Simulation summary

Formula & Space group & Functional & Volume [Å³/atom] \\
\hline
Sn$_3$Se$_2$Te & P$\bar{3}$m1 & r²SCAN & 28.9 \\